DFT results

Ge(110), with one H on each top Ge atom, after adsorbing 1.5 HCl per nm², removal of one surface atom as GeCl2(g), 1.36 nm² cell | RPBE//r2SCAN+rVV10 (remark: not checked against measurements; a rebuilt layer, which a real surface needn't reach; an upper bound) | removal energy (at the easiest site found, with any ligands taken from the surface): 1.80 eV
initially unpassivated 4H-SiC(11-20) with 7.5 nm⁻² adsorbed Br, removal of one surface atom as SiBr(g), 1.07 nm² cell | RPBE//r2SCAN+rVV10 (remark: not checked against measurements; an upper bound) | removal energy (at the easiest site found, with any ligands taken from the surface): 1.95 eV
bare 2×2-reconstructed Si(111) containing adatoms and rest atoms, following iodine adsorption to 7.8 × 10¹⁴ cm⁻², removal of one surface atom as SiI4(g), 1.53 nm² cell | RPBE//r2SCAN+rVV10 (remark: not checked against measurements; a rebuilt layer, which a real surface needn't reach; an upper bound) | removal energy (at the easiest site found, with any ligands taken from the surface): 0.39 eV
restructured fluorinated hexagonal-La2O3(0001) slab with F, after exchanging 0.8 O per nm² for 2 F each, removal of one surface atom as LaF3(g), 1.20 nm² cell | RPBE//r2SCAN+rVV10 (remark: not checked against measurements; an upper bound) | removal energy (at the easiest site found, with any ligands taken from the surface): 3.51 eV